Within MACE-MPA-0+D3(BJ) (machine-learned potential), Al7P5As2 in I-4m2 is found to have an atomic volume of 20.8 Å3/atom.